Relaxed structures from a DFT study of these cases:
- Al on Ga's site with added F near the interface of amorphous HfO2 on amorphous InGaZnO4
- Al on Ga's site near the interface of amorphous HfO2 on amorphous InGaZnO4

They can include metastable forms and reference structures, such as a clean host or a free molecule. Learned potentials proposed many of the starting structures, and made any amorphous part.

A periodic cell (AlFGa19Hf40In20O160Zn20, charge -1), relaxed in r2SCAN:
261
Lattice="11 0 0 0 11 0 0 0 26.3517" pbc="T T T"
O 7.883 1.046 0.038
O 6.082 8.406 0.098
In 1.768 9.329 0.266
O 5.237 0.089 0.424
O 4.424 5.705 0.444
Ga 0.908 4.413 0.739
O 3.463 8.247 0.696
In 9.486 2.228 0.87
O 10.38 5.614 0.868
Zn 5.265 2.029 0.983
O 0.25 7.979 1.163
O 7.644 9.797 1.54
Zn 7.017 7.502 1.575
O 7.217 5.435 1.705
In 1.882 1.124 1.82
In 4.9 9.572 1.789
O 0.74 10.356 1.828
In 9.714 9.579 1.877
O 0.865 2.964 2.036
O 1.874 5.483 1.998
Zn 7.29 0.606 2.073
O 3.693 2.191 2.151
Ga 9.038 5.543 2.232
O 6.716 2.447 2.262
In 3.719 6.579 2.261
O 8.809 7.474 2.309
Ga 0.722 6.869 2.572
O 3.231 10.552 2.614
O 9.271 0.921 2.651
O 9.277 3.702 2.654
O 5.425 7.77 2.765
Zn 2.937 3.772 2.905
Zn 6.222 4.179 2.887
O 2.013 7.957 3.237
O 4.537 4.802 3.438
O 5.845 10.891 3.386
Ga 1.732 9.786 3.517
Zn 4.207 0.959 3.682
O 10.491 5.981 3.659
Zn 8.217 2.438 3.833
In 0.112 3.887 3.844
O 10.296 9.32 3.945
O 1.249 0.697 4.057
In 9.138 7.61 4.542
In 10.235 0.389 4.601
O 2.006 4.045 4.599
O 7.692 5.962 4.564
In 5.862 7.163 4.74
O 3.787 6.779 4.757
Ga 6.846 10.38 4.817
O 6.798 3.206 4.976
O 7.307 8.657 4.953
O 8.203 0.635 5.245
O 10.202 2.616 5.202
O 2.598 9.768 5.201
O 3.763 1.816 5.36
In 3.652 4.806 5.582
Ga 3.017 8.095 5.74
Ga 7.238 4.735 5.868
Zn 5.475 2.097 6.048
In 2.1 0.658 6.106
O 5.966 0.042 6.304
O 5.615 5.525 6.3
O 0.078 10.697 6.465
O 1.587 7.397 6.561
O 9.716 7.538 6.566
O 4.725 8.381 6.65
Zn 0.27 8.774 6.764
Ga 10.633 3.035 6.96
Ga 7.77 0.904 7.101
O 0.018 4.79 7.28
O 8.26 4.776 7.391
Ga 4.89 10.041 7.438
O 1.008 1.912 7.637
O 3.167 4.597 7.631
Ga 9.63 6.025 7.562
O 6.488 2.169 7.694
Zn 5.553 6.925 7.686
O 9.223 2.109 7.8
Zn 1.659 5.856 7.809
O 3.191 10.706 7.758
O 8.536 10.52 8.043
In 10.456 0.34 8.475
O 7.181 7.211 8.665
O 0.614 9.513 8.809
In 7.774 3.386 8.95
O 5.809 10.286 8.989
Zn 1.994 2.233 9.242
O 4.557 6.376 9.215
Ga 4.152 4.463 9.314
O 10.004 6.501 9.311
O 1.602 7.108 9.29
In 7.678 9.1 9.258
Ga 2.399 9.946 9.268
Zn 5.484 1.263 9.418
O 3.933 2.588 9.545
Ga 0.05 8.035 9.859
O 6.092 4.403 10.047
O 3.604 8.856 10.137
O 2.104 0.395 10.321
O 7.138 1.88 10.284
Ga 3.155 7.014 10.327
O 10.096 0.838 10.459
In 6.351 6.535 10.543
O 2.842 5.159 10.61
O 9.445 8.831 10.554
O 8.953 3.855 10.687
Ga 9.593 5.579 10.83
O 1.37 2.683 11.044
O 6.59 8.745 11.093
Ga 4.962 9.728 11.159
O 5.06 0.556 11.272
In 8.29 0.623 11.389
F 1.242 8.119 11.465
Zn 0.626 0.469 11.643
In 3.406 1.714 11.61
Zn 6.799 3.321 11.716
O 8.164 6.349 11.674
Ga 1.777 4.27 11.85
O 0.02 5.179 11.923
O 4.69 6.7 11.94
In 9.87 3.193 12.527
In 8.617 8.393 12.498
O 3.538 3.604 12.58
Ga 4.491 5.117 12.823
O 0.276 9.936 12.793
O 7.908 2.117 12.928
O 4.327 9.373 12.861
O 8.155 10.464 13.061
O 6.233 4.478 13.201
Al 0.936 8.368 13.234
O 10.762 1.527 13.27
O 2.609 0.885 13.357
O 1.913 6.766 13.523
O 10.387 7.485 13.467
Zn 5.524 8.068 13.492
O 1.123 3.884 13.661
Zn 7.751 5.788 13.737
O 7.285 7.632 13.882
O 9.363 4.591 14.031
Zn 10.118 10.725 13.992
Hf 0.2 5.709 14.17
Zn 3.338 10.253 14.203
Hf 1.454 2.046 14.494
Hf 7.41 0.987 14.681
O 4.255 5.525 14.68
O 1.816 8.858 14.802
O 5.668 2.251 15.112
Hf 2.975 7.095 15.281
O 4.696 8.182 15.341
Hf 5.645 4.244 15.39
O 8.93 10.89 15.496
O 0.69 0.335 15.607
O 7.314 5.219 15.743
O 8.439 2.371 15.751
O 6.079 10.829 15.753
O 2.888 2.589 15.867
O 1.65 5.614 15.874
O 0.111 2.799 15.957
O 10.194 6.017 15.956
O 3.373 10.698 16.103
Hf 9.174 4.275 16.23
Hf 10.021 1.17 16.62
Hf 4.523 1.256 16.551
Hf 1.305 9.732 16.75
Hf 5.816 9.035 16.773
O 7.505 8.067 16.948
O 2.399 7.833 17.166
O 10.801 8.262 17.164
O 5.348 4.272 17.338
Hf 1.759 3.355 17.48
Hf 0.605 6.413 17.477
O 10.88 4.338 17.681
O 5.085 7.404 17.933
O 10.473 10.604 17.875
O 8.304 4.609 18.005
O 5.855 1.472 18.058
Hf 6.749 6.108 18.134
Hf 9.033 8.764 18.157
O 9.33 1.993 18.339
O 3.465 2.274 18.285
O 2.253 10.26 18.384
O 5.104 9.922 18.541
O 2.114 5.138 18.581
O 7.962 10.412 18.609
O 1.022 1.982 18.671
Hf 3.549 8.498 19.023
Hf 5.215 3.225 19.154
O 8.126 7.176 19.197
Hf 9.832 3.798 19.335
O 10.601 6.124 19.346
Hf 9.66 0.438 19.673
Hf 2.556 0.848 19.696
O 5.848 5.293 19.698
O 1.671 7.771 19.713
Hf 6.307 0.255 19.766
O 9.976 8.902 20.009
O 6.844 2.513 20.169
O 4.557 1.278 20.39
Hf 1.4 5.765 20.398
O 0.504 0.176 20.636
O 8.65 4.8 20.578
O 2.996 9.927 20.637
O 0.437 4.035 20.749
O 4.274 7.602 20.675
O 9.679 2.224 20.803
O 4.159 3.842 20.793
Hf 9.273 6.721 20.924
O 8.105 0.194 20.959
Hf 0.802 9.125 21.059
O 2.27 2.003 21.396
O 5.988 9.926 21.461
Hf 4.695 5.726 21.592
Hf 7.542 3.542 21.739
O 0.18 7.027 21.776
Hf 0.382 2.247 21.89
O 7.902 7.841 21.862
O 2.568 5.942 22.006
Hf 4.128 2.346 22.321
O 6.535 5.214 22.288
Hf 4.19 9.226 22.265
Hf 7.912 9.789 22.412
O 2.087 8.697 22.626
O 10.091 9.553 22.595
O 4.022 0.231 22.844
O 6.16 2.424 22.869
O 8.986 5.682 22.894
O 5.103 7.393 23.107
O 4.173 4.301 23.212
O 8.695 2.94 23.298
O 0.619 0.831 23.466
O 0.399 3.416 23.534
Hf 1.547 6.969 23.47
Hf 7.272 6.734 23.571
O 8.541 0.122 24.021
O 7.287 8.766 24.128
O 3.277 2.147 24.302
Hf 9.699 4.452 24.385
Hf 10.419 10.432 24.396
O 6.14 0.302 24.521
O 3.973 9.27 24.531
Hf 7.298 2.008 24.585
O 0.115 6.04 24.627
O 2.972 6.333 24.715
Hf 4.138 0.251 24.86
O 5.918 5.836 24.887
O 0.637 8.643 24.92
Hf 1.205 2.098 25.008
Hf 4.023 4.351 25.179
O 8.506 6.359 25.288
Hf 4.597 7.412 25.331
O 5.599 3.056 25.699
O 8.269 3.599 25.675
Hf 7.284 10.043 25.785
O 10.792 0.857 25.93
Hf 10.179 7.29 25.904
O 9.322 9.268 25.93
O 10.78 3.379 25.956
O 2.278 3.718 26.023
O 2.38 0.404 26.08
Zn 6.872 4.847 26.261

A periodic cell (AlFGa19Hf40In20O160Zn20, net moment 1 μB), relaxed in r2SCAN:
261
Lattice="11 0 0 0 11 0 0 0 26.3517" pbc="T T T"
O 7.859 1.048 0.064
O 6.045 8.4 0.111
In 1.719 9.32 0.237
O 4.386 5.708 0.437
O 5.176 0.09 0.466
Ga 0.878 4.345 0.721
O 3.433 8.269 0.669
In 9.517 2.175 0.882
O 10.385 5.608 0.901
Zn 5.229 2.027 0.99
O 0.204 7.973 1.128
O 7.623 9.782 1.541
Zn 6.979 7.511 1.597
O 7.184 5.438 1.686
In 4.842 9.57 1.819
In 1.882 1.053 1.906
In 9.694 9.571 1.863
O 0.744 10.305 1.857
O 0.764 2.858 1.997
O 1.847 5.375 1.996
Zn 7.26 0.604 2.07
O 3.66 2.166 2.203
Ga 8.996 5.522 2.242
In 3.639 6.609 2.195
O 8.783 7.464 2.32
O 6.613 2.434 2.359
Ga 0.652 6.78 2.479
O 9.225 3.675 2.647
O 9.248 0.878 2.652
O 5.357 7.754 2.79
O 3.205 10.457 2.829
Zn 2.956 3.786 2.914
Zn 6.171 4.225 2.869
O 1.986 7.837 3.143
O 5.847 10.867 3.412
O 4.51 4.905 3.484
Ga 1.627 9.629 3.584
Zn 4.229 0.947 3.714
O 10.463 5.941 3.654
Zn 8.139 2.46 3.837
In 0.105 3.856 3.797
O 10.321 9.307 3.934
O 1.227 0.626 4.104
O 7.663 5.986 4.532
In 9.118 7.614 4.524
In 10.192 0.39 4.597
O 1.999 4.007 4.603
In 5.789 7.174 4.755
Ga 6.831 10.382 4.859
O 3.68 6.843 4.984
O 7.278 8.651 5.006
O 6.782 3.253 5.054
O 8.167 0.676 5.237
O 10.193 2.641 5.196
O 3.742 1.728 5.404
O 2.091 9.46 5.449
In 3.636 4.829 5.583
Ga 7.262 4.808 5.888
In 2.026 0.628 6.104
Zn 5.433 2.163 6.063
Ga 3.006 8.034 6.16
O 5.641 5.601 6.334
O 5.979 0.087 6.359
O 9.91 7.534 6.48
O 10.963 10.751 6.506
O 4.751 8.482 6.785
Zn 0.388 8.813 6.777
Ga 10.625 3.065 6.939
Ga 7.743 0.987 7.088
O 0.084 4.777 7.406
O 8.349 4.877 7.378
O 1.805 7.453 7.406
Ga 4.88 10.158 7.515
O 0.995 1.938 7.604
O 3.284 4.551 7.618
Ga 9.759 6.098 7.572
O 6.452 2.25 7.723
O 9.188 2.173 7.773
Zn 5.56 6.951 7.754
O 3.155 10.767 7.756
Zn 1.724 5.645 8.128
O 8.464 10.604 8.067
In 10.408 0.397 8.456
O 7.235 7.239 8.662
O 0.622 9.549 8.846
In 7.804 3.484 8.931
O 5.763 10.456 9.095
Zn 1.981 2.329 9.168
In 7.628 9.153 9.231
Ga 4.186 4.587 9.315
O 4.538 6.5 9.331
O 10.281 6.638 9.307
Ga 2.379 10.049 9.303
Zn 5.495 1.477 9.404
O 3.922 2.697 9.544
O 6.103 4.493 10.015
Ga 10.934 8.293 10.042
O 2.426 5.453 10.115
O 3.647 8.978 10.089
O 2.081 0.507 10.328
O 7.158 1.97 10.288
O 10.108 0.932 10.423
O 9.315 9.012 10.547
O 9.012 3.962 10.599
In 6.371 6.607 10.575
Ga 3.152 7.206 10.616
Ga 9.65 5.682 10.777
O 1.366 2.855 10.929
O 6.531 8.753 11.031
Ga 5.043 9.893 11.003
O 1.346 7.827 11.093
O 5.012 0.756 11.244
In 8.321 0.675 11.373
Zn 0.598 0.405 11.605
In 3.312 1.925 11.571
O 8.231 6.462 11.619
Zn 6.802 3.386 11.725
Ga 1.74 4.492 11.655
O 0.004 5.188 11.909
O 4.587 6.896 11.963
O 3.55 4.024 12.101
In 9.943 3.214 12.437
In 8.823 8.478 12.572
O 0.096 9.79 12.6
F 2.674 9.213 12.683
O 7.951 2.187 12.887
Ga 4.477 5.331 12.921
O 5.022 10.025 12.915
Al 1.147 8.331 12.991
O 8.123 10.509 13.023
O 6.209 4.6 13.136
O 10.821 1.502 13.168
O 2.703 1.061 13.332
O 10.534 7.433 13.335
O 2.051 6.668 13.438
Zn 5.752 8.379 13.459
O 1.208 3.885 13.58
Zn 7.828 5.811 13.703
O 7.409 7.672 13.849
O 9.421 4.582 13.983
Zn 10.277 10.707 14.017
Hf 0.265 5.714 14.138
Zn 3.497 10.392 14.079
Hf 1.438 2.097 14.472
Hf 7.421 0.954 14.617
O 4.275 5.517 14.756
O 1.603 8.675 14.883
O 5.648 2.247 15.045
O 4.696 8.282 15.133
Hf 2.964 7.14 15.277
Hf 5.697 4.231 15.379
O 8.953 10.88 15.424
O 0.663 0.305 15.529
O 8.421 2.357 15.714
O 7.36 5.219 15.665
O 6.11 10.841 15.755
O 2.875 2.596 15.852
O 0.078 2.793 15.913
O 1.67 5.624 15.854
O 10.214 6.018 15.907
O 3.384 10.695 15.985
Hf 9.201 4.267 16.181
Hf 4.521 1.254 16.506
Hf 9.994 1.165 16.591
Hf 5.795 9.031 16.727
Hf 1.258 9.69 16.703
O 7.487 8.084 16.918
O 2.405 7.835 17.178
O 10.772 8.243 17.197
O 5.404 4.255 17.314
Hf 1.764 3.355 17.472
Hf 0.594 6.401 17.452
O 10.88 4.333 17.646
O 5.043 7.377 17.792
O 10.453 10.601 17.842
O 5.828 1.453 18.035
O 8.307 4.627 17.951
Hf 6.734 6.092 18.112
Hf 9.008 8.759 18.153
O 9.316 2 18.306
O 3.458 2.283 18.264
O 2.279 10.268 18.309
O 5.111 9.883 18.506
O 1.012 1.967 18.631
O 2.105 5.133 18.57
O 7.954 10.423 18.594
Hf 3.517 8.495 18.987
Hf 5.204 3.207 19.137
O 8.088 7.173 19.181
Hf 9.817 3.807 19.308
O 10.575 6.098 19.326
Hf 9.633 0.446 19.647
Hf 6.291 0.238 19.747
Hf 2.536 0.832 19.66
O 5.818 5.294 19.666
O 1.639 7.77 19.694
O 9.944 8.873 20.002
O 6.826 2.494 20.153
O 4.537 1.257 20.365
Hf 1.377 5.761 20.382
O 8.614 4.79 20.546
O 0.479 0.16 20.602
O 4.256 7.582 20.625
O 2.969 9.915 20.602
O 0.423 4.024 20.728
O 9.662 2.225 20.773
O 4.158 3.822 20.781
O 8.088 0.182 20.949
Hf 9.246 6.71 20.902
Hf 0.77 9.113 21.042
O 2.252 1.983 21.373
O 5.966 9.91 21.436
Hf 4.67 5.713 21.57
Hf 7.528 3.521 21.725
O 0.152 7.012 21.761
Hf 0.366 2.234 21.87
O 7.877 7.825 21.854
O 2.548 5.93 21.99
Hf 4.163 9.214 22.236
Hf 4.108 2.323 22.306
O 6.508 5.193 22.268
Hf 7.881 9.774 22.399
O 2.063 8.683 22.602
O 10.051 9.543 22.578
O 4.013 0.211 22.831
O 6.145 2.408 22.868
O 8.955 5.654 22.872
O 5.074 7.378 23.076
O 4.142 4.278 23.203
O 8.688 2.901 23.27
O 0.594 0.809 23.453
O 0.39 3.392 23.52
Hf 7.242 6.714 23.55
Hf 1.523 6.955 23.452
O 8.499 0.11 24.023
O 7.243 8.75 24.122
O 3.245 2.109 24.286
Hf 9.68 4.42 24.348
Hf 10.385 10.414 24.375
O 3.948 9.256 24.505
O 6.106 0.296 24.562
Hf 7.285 1.993 24.58
O 0.09 6.017 24.611
O 2.948 6.331 24.706
Hf 4.108 0.232 24.858
O 5.883 5.829 24.873
O 0.6 8.627 24.89
Hf 1.19 2.062 25.001
Hf 3.999 4.344 25.168
O 8.476 6.337 25.276
Hf 4.575 7.415 25.307
O 8.238 3.592 25.633
O 5.564 3.054 25.716
Hf 7.26 10.02 25.79
O 10.777 0.813 25.923
O 10.744 3.352 25.93
Hf 10.146 7.27 25.874
O 9.29 9.249 25.914
O 2.261 3.683 26.011
O 2.369 0.385 26.113
Zn 6.868 4.85 26.231

A periodic cell (AlFGa19Hf40In20O160Zn20, charge +1), relaxed in r2SCAN:
261
Lattice="11 0 0 0 11 0 0 0 26.3517" pbc="T T T"
O 7.835 1.041 0.063
O 6.019 8.4 0.118
In 1.703 9.319 0.224
O 4.355 5.711 0.439
O 5.157 0.087 0.458
Ga 0.859 4.342 0.718
O 3.411 8.268 0.673
In 9.494 2.179 0.875
O 10.366 5.604 0.895
Zn 5.213 2.022 0.99
O 0.2 7.968 1.118
O 7.613 9.774 1.542
Zn 6.972 7.531 1.609
O 7.171 5.452 1.694
In 4.821 9.568 1.814
O 0.732 10.302 1.849
In 1.871 1.05 1.893
In 9.687 9.57 1.86
O 0.748 2.852 1.987
O 1.83 5.368 1.996
Zn 7.249 0.6 2.06
O 3.646 2.161 2.194
Ga 8.983 5.526 2.248
In 3.626 6.604 2.209
O 8.783 7.469 2.315
O 6.603 2.43 2.35
Ga 0.643 6.778 2.473
O 9.237 0.882 2.647
O 9.216 3.678 2.644
O 5.344 7.755 2.796
O 3.193 10.456 2.83
Zn 2.933 3.78 2.897
Zn 6.167 4.22 2.855
O 1.976 7.83 3.145
O 5.839 10.866 3.396
O 4.502 4.878 3.468
Ga 1.612 9.623 3.573
Zn 4.226 0.951 3.703
O 10.456 5.943 3.652
Zn 8.134 2.456 3.819
In 0.099 3.857 3.786
O 10.328 9.309 3.933
O 1.228 0.628 4.093
O 7.672 5.991 4.53
In 9.126 7.615 4.523
In 10.2 0.396 4.589
O 1.989 3.99 4.601
In 5.79 7.172 4.752
Ga 6.847 10.378 4.823
O 6.799 3.253 5.047
O 3.672 6.8 4.961
O 7.288 8.649 4.999
O 8.183 0.665 5.229
O 10.21 2.643 5.199
O 3.756 1.746 5.396
O 2.073 9.441 5.44
In 3.659 4.781 5.553
Ga 7.282 4.806 5.883
Zn 5.46 2.154 6.048
In 2.033 0.64 6.076
Ga 2.994 8.003 6.116
O 5.991 0.088 6.319
O 5.652 5.587 6.325
O 9.921 7.537 6.485
O 10.981 10.761 6.506
O 4.758 8.448 6.72
Zn 0.394 8.819 6.758
Ga 10.653 3.071 6.933
Ga 7.77 0.968 7.072
O 0.093 4.779 7.439
O 8.368 4.883 7.379
O 1.834 7.46 7.424
Ga 4.888 10.132 7.427
O 1.018 1.938 7.607
O 3.302 4.514 7.594
Ga 9.776 6.107 7.583
O 6.493 2.23 7.707
Zn 5.559 6.943 7.729
O 3.173 10.752 7.701
O 9.219 2.164 7.762
Zn 1.759 5.626 8.076
O 8.496 10.599 8.08
In 10.43 0.418 8.452
O 7.234 7.226 8.659
In 7.841 3.458 8.914
O 0.603 9.54 8.856
O 5.811 10.373 8.994
Zn 2.054 2.286 9.147
In 7.678 9.123 9.217
Ga 2.382 10.002 9.214
Ga 4.233 4.519 9.264
O 4.556 6.432 9.306
O 10.276 6.694 9.329
Zn 5.553 1.442 9.388
O 3.959 2.66 9.526
O 3.663 8.89 9.928
O 6.134 4.454 9.99
O 2.414 5.417 10.105
Ga 10.934 8.329 10.099
O 2.176 0.442 10.292
O 7.223 1.941 10.287
O 10.123 0.932 10.437
In 6.388 6.557 10.539
Ga 3.158 7.143 10.531
O 9.062 3.963 10.563
O 9.312 9.048 10.636
Ga 9.674 5.681 10.769
Ga 5.072 9.869 10.759
O 1.391 2.742 10.936
O 6.517 8.74 11.044
O 1.385 7.867 11.147
O 5.094 0.638 11.218
In 8.336 0.602 11.377
In 3.42 1.789 11.548
Zn 0.67 0.525 11.556
Ga 1.751 4.401 11.605
O 8.232 6.441 11.607
Zn 6.816 3.3 11.707
O 0.036 5.188 11.895
O 4.567 6.803 11.933
O 3.576 3.902 12.041
In 9.931 3.179 12.394
F 3.054 9.048 12.373
In 8.664 8.455 12.61
O 0.357 9.888 12.605
O 4.377 9.609 12.758
O 8.04 2.152 12.879
Ga 4.487 5.206 12.854
Al 1.058 8.299 13.01
O 6.209 4.52 13.093
O 8.084 10.482 13.062
O 10.95 1.569 13.189
O 2.791 0.965 13.369
O 10.469 7.49 13.356
Zn 5.507 8.051 13.412
O 1.34 3.97 13.534
O 1.977 6.758 13.502
Zn 7.797 5.748 13.629
O 7.251 7.588 13.811
O 9.429 4.571 13.936
Zn 10.539 10.75 14.048
Hf 0.241 5.686 14.112
Hf 1.584 2.2 14.416
Zn 3.111 10.373 14.427
Hf 7.62 0.958 14.665
O 4.237 5.516 14.669
O 1.795 8.877 14.773
O 5.828 2.277 15.064
O 4.635 8.233 15.157
Hf 2.943 7.102 15.303
Hf 5.646 4.239 15.378
O 9.227 10.97 15.408
O 0.895 0.318 15.599
O 7.316 5.215 15.588
O 8.628 2.386 15.753
O 3.06 2.667 15.796
O 6.338 10.85 15.76
O 0.316 2.837 15.863
O 1.64 5.567 15.852
O 10.194 6.029 15.86
Hf 9.112 4.339 16.175
O 3.787 10.624 16.19
Hf 4.666 1.346 16.529
Hf 10.224 1.275 16.673
Hf 5.653 9.143 16.709
Hf 1.106 9.631 16.81
O 7.34 8.115 16.961
O 2.248 7.815 17.132
O 10.647 8.198 17.177
O 5.375 4.282 17.311
Hf 1.807 3.386 17.402
Hf 0.522 6.363 17.45
O 10.808 4.292 17.618
O 4.904 7.411 17.795
O 10.433 10.581 17.847
O 8.224 4.692 17.929
O 5.872 1.493 18.075
Hf 6.629 6.174 18.127
Hf 8.899 8.764 18.16
O 9.31 1.987 18.335
O 3.462 2.322 18.262
O 2.211 10.219 18.303
O 1.011 1.865 18.376
O 2.042 5.15 18.549
O 5.091 9.886 18.586
O 7.913 10.441 18.634
Hf 3.472 8.491 19.013
Hf 5.19 3.251 19.175
O 8.012 7.199 19.203
Hf 9.745 3.822 19.305
O 10.516 6.088 19.31
Hf 2.513 0.834 19.625
Hf 9.561 0.44 19.669
O 5.73 5.353 19.672
O 1.591 7.772 19.695
Hf 6.245 0.228 19.798
O 9.895 8.877 19.991
O 6.8 2.552 20.191
O 4.511 1.276 20.36
Hf 1.323 5.762 20.381
O 8.549 4.812 20.528
O 0.44 0.185 20.565
O 2.93 9.948 20.594
O 0.392 3.995 20.66
O 4.2 7.61 20.656
O 9.613 2.237 20.792
O 4.113 3.838 20.791
Hf 9.198 6.716 20.903
O 8.036 0.2 20.989
Hf 0.712 9.131 21.042
O 2.213 1.989 21.313
O 5.931 9.908 21.47
Hf 4.616 5.73 21.594
Hf 7.512 3.549 21.77
O 0.102 6.999 21.752
Hf 0.332 2.227 21.863
O 7.853 7.826 21.877
O 2.494 5.928 21.985
Hf 4.072 2.332 22.306
O 6.456 5.207 22.271
Hf 4.113 9.223 22.251
Hf 7.842 9.776 22.427
O 2.017 8.686 22.585
O 10.036 9.553 22.56
O 3.975 0.222 22.827
O 6.103 2.426 22.878
O 8.897 5.606 22.863
O 5.034 7.384 23.09
O 4.097 4.289 23.208
O 8.652 2.883 23.311
O 0.572 0.808 23.437
O 0.358 3.394 23.502
Hf 1.484 6.96 23.456
Hf 7.205 6.708 23.558
O 8.477 0.084 24.036
O 7.21 8.737 24.136
O 3.209 2.112 24.272
Hf 9.647 4.413 24.365
Hf 10.365 10.412 24.375
O 6.083 0.286 24.549
O 3.903 9.265 24.507
Hf 7.234 2.001 24.603
O 0.049 6.018 24.598
O 2.911 6.344 24.706
Hf 4.084 0.241 24.856
O 5.848 5.824 24.879
O 0.575 8.62 24.882
Hf 1.164 2.064 24.988
Hf 3.977 4.349 25.175
O 8.45 6.326 25.272
Hf 4.542 7.42 25.316
O 5.532 3.038 25.705
O 8.211 3.591 25.667
Hf 7.239 10.017 25.792
O 10.754 0.81 25.91
O 10.725 3.349 25.922
Hf 10.121 7.268 25.878
O 9.271 9.24 25.914
O 2.237 3.683 26.004
O 2.346 0.389 26.106
Zn 6.864 4.881 26.236
